Simulation summary

| compound | space group | case | method | remark | result |
|---|---|---|---|---|---|
| Nb2Mo2Ge3Si5 | Amm2 | neutral Si vacancy (next to 1 Ge, 3 Mo, 2 Nb and 4 Si), 36-atom cell | DFT (LDA) | - | electronic DOS in a window of about ±0.4 eV centered on the Fermi energy 0.417 states/eV per atom |
| TaVN2 | P-6 | - | DFT-PBEsol | - | electronic DOS in a window of about ±0.4 eV centered on the Fermi energy 0.234 states/eV per atom |
| Ni2TlS2 | I4/mmm | neutral Tl-on-Ni antisite, 25-atom cell | DFT-PBEsol | - | electronic DOS in a window of about ±0.4 eV centered on the Fermi energy 0.784 states/eV per atom |
| Pd12In3Pb | Im-3m | - | DFT-PBE | doubtful | electronic DOS in a window of about ±0.4 eV centered on the Fermi energy 0.629 states/eV per atom |
| HgCaGeSb2 | No. 187 | - | DFT-PBEsol | - | electronic DOS in a window of about ±0.4 eV centered on the Fermi energy 0.519 states/eV per atom |
| V6FeNi | Pm-3 | - | DFT-PBE | - | electronic DOS in a window of about ±0.4 eV centered on the Fermi energy 1.032 states/eV per atom |
| ordered Ge0.25Si0.75 | No. 5 | antimony incorporated on the germanium sublattice (Sb_Ge), with 25% antimony | GFN1-xTB (tight binding) | - | electronic DOS in a window of about ±0.4 eV centered on the Fermi energy 0.277 states/eV per atom |
| 1T-TiLiS2 | - | arsenic incorporated on the sulfur sublattice (As_S), with 12.5% arsenic | DFT-PBEsol | - | electronic DOS in a window of about ±0.4 eV centered on the Fermi energy 0.418 states/eV per atom |
| Pb8C6SnGe | No. 216 | - | DFT-r2SCAN | - | electronic DOS in a window of about ±0.4 eV centered on the Fermi energy 0.275 states/eV per atom |
| Ni2Pd3PtSi3 | No. 38 | neutral silicon on the nickel site (Si_Ni), calculated in a cell of 36 atoms | DFT-PBEsol | - | electronic DOS in a window of about ±0.4 eV centered on the Fermi energy 0.238 states/eV per atom |
| ZnTaB4 | No. 47 | cadmium incorporated on the zinc sublattice (Cd_Zn), site fraction 1/4 | DFT-r2SCAN | - | electronic DOS in a window of about ±0.4 eV centered on the Fermi energy 0.171 states/eV per atom |
| Ni2Al3 | No. 166 | - | DFT-PBEsol | - | electronic DOS in a window of about ±0.4 eV centered on the Fermi energy 0.668 states/eV per atom |
| SnGe4C | No. 8 | - | DFT-r2SCAN | - | electronic DOS in a window of about ±0.4 eV centered on the Fermi energy 0.109 states/eV per atom |
| SnZrTe4 | - | neutral tellurium vacancy (V_Te) (next to 2 Sn and 1 Zr) in a sheet, calculated in a cell of 36 atoms | DFT-PBEsol | - | electronic DOS in a window of about ±0.4 eV centered on the Fermi energy 0.402 states/eV per atom |
| Y2Ru3Ni | R-3m | - | DFT-PBEsol | - | electronic DOS in a window of about ±0.4 eV centered on the Fermi energy 0.865 states/eV per atom |
| Sn2CuAuNi4 | No. 166 | - | DFT-r2SCAN | - | electronic DOS in a window of about ±0.4 eV centered on the Fermi energy 0.506 states/eV per atom |
| SnSi4Ge5 | Cm | - | vdW-DF2 | - | electronic DOS in a window of about ±0.4 eV centered on the Fermi energy 0.050 states/eV per atom |
| ReSSe | - | two-dimensional crystal | DFT-PBEsol | - | electronic DOS in a window of about ±0.4 eV centered on the Fermi energy 0.569 states/eV per atom |
| MoTaS4 | No. 187 | arsenic incorporated on the sulfur sublattice (As_S) (next to 3 Ta), site fraction 1/16 | PBE+D3(BJ) | - | electronic DOS in a window of about ±0.4 eV centered on the Fermi energy 0.367 states/eV per atom |
| ThY3N4 | No. 221 | - | DFT-r2SCAN | - | electronic DOS in a window of about ±0.4 eV centered on the Fermi energy 0.175 states/eV per atom; maximum zone-centre vibrational frequency of the computational cell 412.6 cm-1; enthalpy of mixing ΔH_mix from the Fm-3m end members ThN and YN 3.793 meV per atom |
| ordered W0.75Mo0.25Si2 | No. 10 | - | DFT-PBE | - | electronic DOS in a window of about ±0.4 eV centered on the Fermi energy 0.130 states/eV per atom |
| NiPd | No. 166 | indium incorporated on the palladium sublattice (In_Pd), with 25% indium | DFT-PBE | - | electronic DOS in a window of about ±0.4 eV centered on the Fermi energy 1.258 states/eV per atom; spin polarisation near the Fermi level -47.11 %; largest on-site spin moment 0.626 μB |
| Ti2CN | No. 123 | vanadium incorporated on the titanium sublattice (next to 4 C and 2 N), site fraction 1/16 | DFT-PBE | - | electronic DOS in a window of about ±0.4 eV centered on the Fermi energy 0.332 states/eV per atom |
| InPd5As | No. 123 | neutral indium vacancy (V_In), calculated in a cell of 28 atoms | DFT-PBE | - | electronic DOS in a window of about ±0.4 eV centered on the Fermi energy 0.337 states/eV per atom |
| Ni2PdPtSi4 | No. 6 | neutral silicon on the platinum site (Si_Pt), calculated in a cell of 32 atoms | DFT-PBE | - | electronic DOS in a window of about ±0.4 eV centered on the Fermi energy 0.351 states/eV per atom |
| V3MoO8 | No. 8 | - | DFT-r2SCAN | - | electronic DOS in a window of about ±0.4 eV centered on the Fermi energy 0.264 states/eV per atom; spin polarisation near the Fermi level 95.30 %; largest on-site spin moment 1.237 μB |
| LaB2 | No. 69 | - | DFT-r2SCAN | - | electronic DOS in a window of about ±0.4 eV centered on the Fermi energy 0.550 states/eV per atom |
| In2NAs | No. 160 | carbon incorporated on the nitrogen sublattice (C_N), at a (0001) biaxial strain of -2% (ordered structure's axes), site fraction 1/7 | DFT-PBEsol | - | electronic DOS in a window of about ±0.4 eV centered on the Fermi energy 0.190 states/eV per atom |
| CdPbTe2 | No. 166 | iron incorporated on the lead sublattice (Fe_Pb), site fraction 1/7 | DFT-r2SCAN | - | electronic DOS in a window of about ±0.4 eV centered on the Fermi energy 0.188 states/eV per atom; spin polarisation near the Fermi level -45.58 %; total magnetic moment per cell 3.997 μB; largest on-site spin moment 3.377 μB |
| SnSiTe | No. 129 | selenium incorporated on the tellurium sublattice (Se_Te), site fraction 1/8 | r2SCAN+rVV10+SOC | - | electronic DOS in a window of about ±0.4 eV centered on the Fermi energy 0.367 states/eV per atom |
| ZrHfSe2Te2 | No. 164 | niobium incorporated on the hafnium sublattice (Nb_Hf), site fraction 1/4 | r2SCAN+D3(BJ) | doubtful | electronic DOS in a window of about ±0.4 eV centered on the Fermi energy 0.300 states/eV per atom |
| MoTaC2 | No. 187 | neutral tantalum on the molybdenum site (Ta_Mo), calculated in a cell of 36 atoms | DFT-r2SCAN | - | electronic DOS in a window of about ±0.4 eV centered on the Fermi energy 0.538 states/eV per atom |